First-principles data

Cu3Au-type MnNi3 by r2SCAN => total magnetic moment per atom 1.39 μB per atom [expt.: saturation moment per atom 1.02 μB (Cu3Au type (L1_2))]
1T-PtS2 (space group P-3m1), -3% biaxial strain in the (10-10) plane by GFN1-xTB (tight binding) => frequency of the lowest Γ-point optical mode (negative values denote imaginary frequencies) -297.8 cm-1
Cu1 Lu1 Y2 (space group P4/mmm), cell parameters taken from LaY2Cu by r2SCAN => mean nearest-neighbour distance 3.151 angstrom, mean distance between the lutetium site and the 12 closest atoms 3.678 angstrom
Pt4 S3 Te1 (space group Pm) by rVV10 (remark: without LO-TO splitting) => highest Γ-point phonon frequency 307 cm-1
BeMg3Te4 (space group P-43m) by PBEsol+U+D3(BJ)-ATM => ω_max(Γ) of the simulation cell 427.9 cm-1
Hg3 S2 Te2 Zn1 (space group Pmm2), (001) biaxial strain, ε_∥ = +2.4%, ε_⊥ = 0 by PET-OMat-S+D3(BJ) (machine-learned potential) => total energy per atom referenced to zero strain 10.02 meV atom⁻¹, mean biaxial stress (tension positive) 2.224 GPa
Ba4 Ge1 O8 Si1 (space group Pmn2_1), under an applied pressure of 8 GPa by PBE0-1/3 => V/N 15.0 Å³ per atom
Hg1 Mg1 Te2 (space group I-42d), under an applied pressure of 2 GPa by HSE06 => frequency of the lowest Γ-point optical mode (negative values denote imaginary frequencies) 25.18 cm-1
Pt3 Se8 (space group R-3) by HSE06 => N(E) within ~0.4 eV of E_F 0.298 states/eV per atom
Cs1 Cu1 K4 O2 S1 (space group P4/mmm) by HSE06 => frequency of the lowest Γ-point optical mode (negative values denote imaginary frequencies) 44.99 cm-1
Ca1 Mg2 O6 W1 (space group R3) by PET-OMAD-S (machine-learned potential) => V/N 11.5 Å³ per atom
Ag1 F6 Ti1 (space group P-1), (001) biaxial strain, ε_∥ = +1.5%, ε_⊥ = 0 by LDA (remark: doubtful: the gap is so narrow that the bands may be crossed or inverted) => computed band gap 0.04 eV
Sb1 Ti1 Zr2 (space group P4/mmm) by SevenNet-l3i5 (machine-learned potential) (remark: without LO-TO splitting) => highest Γ-point phonon frequency 143 cm-1
Pt1 Ru1 Sc2 (space group P4/mmm), biaxially strained by +3% in the (100) plane by PBEsol (remark: without LO-TO splitting) => highest Γ-point phonon frequency 307 cm-1
Bi1 Mg1 O3 (space group R-3), biaxially strained by +1% in the (10-10) plane by LDA => V/N 13.6 Å³ per atom
Hg5Zn2Se7 (space group I-4m2) by rev-vdW-DF2 => formation energy -0.29 eV per atom